Q: What does r2SCAN give for Cu on the Al site at the coincidence interface between NiAl(110) and Si-terminated 3C-SiC(111) (substitution at the most compressed Al site, coverage one solute per 1.16 nm², 10 and 14 surface cells matched, relative rotation 10.9°, SiC strained 1.4% and -0.6%) (remark: not checked against measurements; an idealized interface, with no sites tried inside the SiC)?
A: The energy of the segregated solute minus that of the solute on a substitutional site in bulk NiAl is 0.08 eV.

Task: estimate the r2SCAN result for Mn substituting for Al at the Σ7 (321)[-111] symmetric tilt grain boundary in CsCl-type NiAl (substituting for Al 1.1 Å from the boundary plane, one solute atom per 0.92 nm²) (remark: not checked against measurements).
Answer: energy of the segregated solute minus that of the solute on a substitutional site in bulk NiAl -0.11 eV

Q: What does r2SCAN give for Mo substitution for Ni at the coincidence-lattice interface between NiAl(110) and O-terminated α-quartz SiO2(0001) (solute at the most open of the Ni sites, 1.74 nm² of interface per solute, matching 15:8 surface unit cells, rotated 30°, SiO2 at 2.9% and 0.8% strain) (remark: not checked against measurements; an idealized interface, with no sites tried inside the SiO2; the partner has distorted)?
A: The energy of the segregated solute minus that of the solute on a substitutional site in bulk NiAl is 0.19 eV.

Q: What does PBEsol give for chlorine substituting for nickel at the coincidence interface of NiAl(110) with N-terminated wurtzite-type AlN(000-1) (interfacial solute density of one atom per 0.93 nm², 8:11 surface cells in coincidence at 12.4°, AlN side strained by 3.7% and -2.7%) (remark: not checked against measurements; an idealized interface, with no sites tried inside the AlN; the solute relaxes over 1 Å off that site)?
A: The energy of the solute at its most stable segregation site minus that on a substitutional site in bulk NiAl is -3.13 eV.